## Na4Ge2Te5 in P-1, triclinic
HSE06 results
calculated VBM–CBM gap: 1.8 eV

## Ba2ScAsO6 in Fm-3m, cubic
PBEsol results
calculated VBM–CBM gap: 2.9 eV

## ordered Ba0.25Sr0.75Ga2Se4O12 in P1, triclinic
HSE06 results
calculated VBM–CBM gap: 5.8 eV

## BaInBi in Pnma
r2SCAN+rVV10 results
calculated VBM–CBM gap: 0.0 eV

## CaMgTi2O6 in R3, rhombohedral, start: r²SCAN
GW (G0W0 from r2SCAN) results
calculated VBM–CBM gap: 5.9 eV

## Ca2AlO3Cl in P4/nmm, tetragonal
PBE0 results
calculated VBM–CBM gap: 6.4 eV

## wurtz-stannite copper zinc silicon sulfide
HSE06 with spin-orbit coupling results
calculated VBM–CBM gap: 2.7 eV
lab value: band gap = 3.25 eV (orthorhombic, wurtzite-derived)

## Sr2O(CN2) in R-3m, rhombohedral
G0W0 with spin-orbit coupling results
calculated VBM–CBM gap: 5.9 eV

## Cu3SbSe4 in I-42m
HSE06 results
calculated VBM–CBM gap: 0.0 eV
lab value: band gap = 0.32 eV

## murdochite-type Ni6MnO8
r2SCAN+U+rVV10 results
calculated VBM–CBM gap: 2.3 eV

## Cs2PdAs2 in Cmcm
r2SCANh results
calculated VBM–CBM gap: 1.5 eV

## Tm2GaGe in P2_1/m, monoclinic
r²SCAN results
remark: 4f levels left out
calculated VBM–CBM gap: 0.0 eV